First-principles data

Crystal, Theory, Energy relative to the initial configuration [eV]
"Si: the Si(001) surface with 1 As, 2 P and 2 H added, structure 651009", PBEsol, 0.55
"SiO2: α-quartz with 2 C, 1 N and 1 H added, and 2 Si removed, structure 61edd9", PBEsol, -0.32
"HfO2: monoclinic HfO2 with 1 C, 1 N and 1 H added, and 1 O removed, structure 88c306", PBEsol, 0.04
"GaN: GaN with 1 Mg, 2 O and 1 H added, and 1 N removed, in charge state −2, structure 6de7c2", PBEsol, -1.32